First-principles data

With B2GP-PLYP-D3(BJ)//ωB97X-D3(BJ), we obtain for the EI fragmentation ScH + e⁻ → H⁺ + Sc + 2e⁻ in the gas phase (remark: not checked against measurements; a ground state's spin is unsure) a thermochemical threshold energy at 0 K of 15.70 eV.

Calculations on the gas-phase dissociative ionization e⁻ + GeCl2(py) → GeCl(py) + Cl⁺ + 2 e⁻ (py: pyridine) with ωB97M-V//ωB97X-D3(BJ) (remark: not checked against measurements) yield a thermochemical threshold energy at 0 K of 17.09 eV.

With CCSD(T)//ωB97X-D3(BJ), we obtain for the gas-phase ion-pair formation e⁻ + EtCHO → CH2CH2CHO⁺ (much stretched) + H⁻ + e⁻ (parent molecule: propanal) (remark: not checked against measurements; DFT may falsely share the charge between the ion's pieces) a thermochemical threshold energy at 0 K of 11.71 eV.

Calculations on the gas-phase dissociative electron attachment e⁻ + Hf(NMe2)(OH)3 → Hf(NMe2)(OH)2⁻ + OH with r2SCAN-D4//ωB97X-D3(BJ) (remark: not checked against measurements) yield a thermochemical threshold energy at 0 K of 5.21 eV.

Calculations on the gas-phase dissociative electron attachment e⁻ + IrCp(C2Me2)(CO) → Ir(C2Me2)(CO)⁻ + Cp (C2Me2: 2-butyne) with ωB97M-V//ωB97X-D3(BJ) (remark: not checked against measurements) yield a thermochemical threshold energy at 0 K of 2.25 eV.

With r2SCAN-D4//ωB97X-D3(BJ), we obtain for dissociative ionization of gaseous RuO(OH) to RuO⁺ + OH + 2e⁻ by electron impact (remark: not checked against measurements; a ground state's spin is unsure) a thermochemical threshold energy at 0 K of 12.68 eV.

Calculations on the electron-induced dipolar dissociation of gaseous SiClBr2I into I⁻ and SiClBr2⁺ with CCSD(T)//ωB97X-D3(BJ) (remark: not checked against measurements) yield a thermochemical threshold energy at 0 K of 7.68 eV.

With PBE0-D3(BJ)//ωB97X-D3(BJ), we obtain for the gas-phase dissociative ionization e⁻ + Ta(O)Me → TaMe + O⁺ + 2 e⁻ (remark: not checked against measurements) a thermochemical threshold energy at 0 K of 21.81 eV.

With r2SCAN-D4//ωB97X-D3(BJ), we obtain for the gas-phase electron-impact dissociative ionization WSCl2 + e⁻ → Cl⁺ + WSCl + 2e⁻ (remark: not checked against measurements; a ground state's spin is unsure) a thermochemical threshold energy at 0 K of 17.66 eV.

Calculations on the gas-phase dissociative ionization e⁻ + WO2H2 → W(O)H2 + O⁺ + 2 e⁻ with ωB97M-V//ωB97X-D3(BJ) (remark: not checked against measurements) yield a thermochemical threshold energy at 0 K of 21.09 eV.

With r2SCAN-D4//ωB97X-D3(BJ), we obtain for the gas-phase dissociative ionization e⁻ + SiH3(NHtBu) → SiH3⁺ + NHtBu + 2 e⁻ (remark: not checked against measurements) a thermochemical threshold energy at 0 K of 12.11 eV.

With CCSD(T)//ωB97X-D3(BJ), we obtain for the gas-phase dissociative electron attachment e⁻ + GeH3(NHMe) → GeH3 + NHMe⁻ (remark: not checked against measurements) a thermochemical threshold energy at 0 K of 2.87 eV.